We ran DFT-PBEsol on Al2 Cu1 Ru1 in No. 67 and found that its average DOS within approximately ±0.2 eV of the Fermi level is 0.494 states/eV per atom.
We ran DFT-PBE on the (110) facet of Co2 Fe3 Ni1 in No. 123 (6.1 Å slab) and found that its average DOS within approximately ±0.2 eV of the Fermi level is 0.771 states/eV per atom and its maximum site-projected spin moment is 2.950 Bohr magnetons.
We ran DFT-PBEsol on the (100) surface of Ti2Mo3 in C2/m (6.3 Å film) and found that its average DOS within approximately ±0.2 eV of the Fermi level is 1.278 states/eV per atom.
We ran DFT-PBE on the (110) surface of Zr2OsCu in P4/mmm (9.2 Å film) and found that its average DOS within approximately ±0.2 eV of the Fermi level is 0.784 states/eV per atom.